Computed values

Rb₂SbBrCl₄ in No. 1 by HSE => theoretical minimum direct band gap 4.23 eV